First-principles data

tetragonal WOF4 (tungsten oxytetrafluoride) (I4), O-site Cl (ClO), at the allowed chemical potentials that minimize its formation energy / r2SCAN+rVV10 with HSE06 band edges (remark: further charges may be stable) / defect formation enthalpy with the Fermi energy at midgap: 0.15 eV
ilmenite-type ZnTiO3 (R-3), Al on Zn's site, in the growth that favours it most / r2SCAN with HSE06 band edges (remark: further charges may be stable) / defect formation enthalpy with the Fermi energy at midgap: -0.40 eV
monoclinic Li2Ti6O13 (lithium hexatitanate) (C2/m), Ti-site Al (AlTi), 4i site at (0.23, 0, 0.77), under the growth conditions most favorable for the defect / r2SCAN with HSE06 band edges (remark: further charges may be stable) / defect formation enthalpy with the Fermi energy at midgap: 0.77 eV
orthorhombic BeTe2Zn (Pmn21), Zn-site Mn (MnZn), at the allowed chemical potentials that minimize its formation energy / r2SCAN+rVV10 with HSE06 band edges / defect formation enthalpy with the Fermi energy at midgap: 0.26 eV
wurtzite-derived cadmium germanium nitride, Cd-site Pr (PrCd), in equilibrium with the host's decomposition products / r2SCAN with HSE06 band edges (remark: further charges may be stable) / defect formation enthalpy with the Fermi energy at midgap: -0.20 eV
rhombohedral B15BaK7O30Y2 (R32), Ba-site La (LaBa), at the allowed chemical potentials that minimize its formation energy / r2SCAN with HSE06 band edges / defect formation enthalpy with the Fermi energy at midgap: -0.55 eV
monoclinic La2O9SiTi2 (C2/m), Ti on the La site (TiLa), 4i site at (0.11, 0, 0.69), under the growth conditions most favorable for the defect / r2SCAN with HSE06 band edges (remark: further charges may be stable) / defect formation enthalpy with the Fermi energy at midgap: -0.22 eV
monoclinic GaNbO4 (gallium niobate) (C2/m), O-site Cl (ClO), 4i site at (0.14, 0, 0.02), under the growth conditions most favorable for the defect / r2SCAN with HSE06 band edges / defect formation enthalpy with the Fermi energy at midgap: 0.38 eV
monoclinic Al14Mg3O24 (Cm), Mg-site Ni (NiMg), 2a position (0.17, 0, 0.42), optimal growth conditions for forming this defect / r2SCAN with HSE06 band edges (remark: further charges may be stable) / defect formation enthalpy with the Fermi energy at midgap: 0.48 eV
monoclinic Bi2O6S (C2/c), Bi-site Sn (SnBi), at the allowed chemical potentials that minimize its formation energy / r2SCAN with HSE06 band edges / defect formation enthalpy with the Fermi energy at midgap: 1.12 eV
cotunnite hafnium oxide, Hf-site Ta (TaHf), at the allowed chemical potentials that minimize its formation energy / r2SCAN with HSE06 band edges (remark: further charges may be stable) / defect formation enthalpy with the Fermi energy at midgap: -0.60 eV
monoclinic FHfKS2 (P21/m), S on the F site (SF), at the allowed chemical potentials that minimize its formation energy / r2SCAN with HSE06 band edges (remark: further charges may be stable) / defect formation enthalpy with the Fermi energy at midgap: 0.89 eV
titanite-type CaGe2O5 (C2/c), Ge-site Mn (MnGe), 4e (0, 0.69, 0.25), under optimal growth conditions for forming this defect / r2SCAN with HSE06 band edges / defect formation enthalpy with the Fermi energy at midgap: 1.53 eV
fergusonite LuNbO4 (C2/c), Mg on Lu's site, in the growth that favours it most / r2SCAN with HSE06 band edges / defect formation enthalpy with the Fermi energy at midgap: 0.64 eV
monoclinic V2O5 (vanadium pentoxide) (Cc), vanadium-site Si (Si_V), 4a position (0, 0.13, 0), optimal growth conditions for forming this defect / r2SCAN with HSE06 band edges / defect formation enthalpy with the Fermi energy at midgap: 1.69 eV
rutile magnesium fluoride (P42/mnm), Mg-site Ho (HoMg), at the allowed chemical potentials that minimize its formation energy / r2SCAN with HSE06 band edges (remark: further charges may be stable) / defect formation enthalpy with the Fermi energy at midgap: -1.16 eV
TiAs2O7 (C2/c), interstitial Ti, in the growth that favours it most / r2SCAN with HSE06 band edges (remark: further charges may be stable) / defect formation enthalpy with the Fermi energy at midgap: 1.16 eV
Ba2MgGe2O7 (P-421m), Ge on Mg's site, in the growth that favours it most / r2SCAN with HSE06 band edges (remark: further charges may be stable) / defect formation enthalpy with the Fermi energy at midgap: -0.72 eV
cubic Ba2GaNbO6 (Fm-3m), Nb-site Ti (TiNb), at the allowed chemical potentials that minimize its formation energy / r2SCAN with HSE06 band edges / defect formation enthalpy with the Fermi energy at midgap: -0.02 eV
orthorhombic Mg2N3P (Cmc21), Mg-site Sc (ScMg), at the allowed chemical potentials that minimize its formation energy / r2SCAN with HSE06 band edges / defect formation enthalpy with the Fermi energy at midgap: 0.92 eV
orthorhombic GaO5ScSr2, Sc-site Ni (NiSc), at the allowed chemical potentials that minimize its formation energy / r2SCAN with HSE06 band edges / defect formation enthalpy with the Fermi energy at midgap: 0.01 eV
triclinic Hf2N2O (P1), N-site S (SN), 1a position (0.98, 0.2, 0.92), optimal growth conditions for forming this defect / r2SCAN with HSE06 band edges / defect formation enthalpy with the Fermi energy at midgap: 1.73 eV
YAl7N8 (Cm), Mn on Y's site, in the growth that favours it most / r2SCAN with HSE06 band edges (remark: Its formation energy is below zero at every Fermi level, so either the crystal takes up this defect in bulk, or a competing phase that would limit it isn't listed) / defect formation enthalpy with the Fermi energy at midgap: -0.89 eV
xenotime yttrium phosphate (I41/amd), Y-site Ni (NiY), at the allowed chemical potentials that minimize its formation energy / r2SCAN with HSE06 band edges / defect formation enthalpy with the Fermi energy at midgap: 0.21 eV
orthorhombic Ba3CF7O3Sc (Cmcm), Sc-site Mg (MgSc), at the allowed chemical potentials that minimize its formation energy / r2SCAN with HSE06 band edges / defect formation enthalpy with the Fermi energy at midgap: -0.52 eV
ThNF (R-3m), N on F's site, in the growth that favours it most / r2SCAN with HSE06 band edges / defect formation enthalpy with the Fermi energy at midgap: 0.43 eV
Sc2(SeO3)3 (P63/m), Hf on Sc's site, in the growth that favours it most / r2SCAN with HSE06 band edges / defect formation enthalpy with the Fermi energy at midgap: 0.81 eV
Pr5Si2O8(SeO3)3F (P-1), O on F's site, in the growth that favours it most / r2SCAN with HSE06 band edges / defect formation enthalpy with the Fermi energy at midgap: -0.32 eV
monoclinic Ge2N6Sr5 (C2/c), Ge-site vanadium, in equilibrium with the host's decomposition products / r2SCAN with HSE06 band edges (remark: further charges may be stable) / defect formation enthalpy with the Fermi energy at midgap: -0.08 eV
alpha-arsenic telluride, Te on the As site (TeAs), 4i site at (0.12, 0, 0.44), under the growth conditions most favorable for the defect / r2SCAN+rVV10 with HSE06 band edges (remark: further charges may be stable) / defect formation enthalpy with the Fermi energy at midgap: 0.44 eV
Sn3GeO8 (Immm), Cl on O's site, site 4h at 0 0.2 0.5, in the growth that favours it most / r2SCAN with HSE06 band edges (remark: further charges may be stable) / defect formation enthalpy with the Fermi energy at midgap: 1.08 eV
orthorhombic Ba3F10Hf (Cmcm), native Ba interstitial (Ba_i), at the allowed chemical potentials that minimize its formation energy / r2SCAN with HSE06 band edges (remark: further charges may be stable) / defect formation enthalpy with the Fermi energy at midgap: 0.72 eV